Simulation summary

Crystal, Case, Theory, Shortest adsorbate-to-substrate C–Co bond distance [Å], Shortest adsorbate-to-substrate C–Al bond distance [Å], d(C–H) in the adsorbate [Å]
CH adsorbed on Al/Co-terminated CoAl(110) precovered with 7.7 Al(CH3) per nm², 0.91 nm² cell, rev-vdW-DF2, 1.88, 2.28, 1.10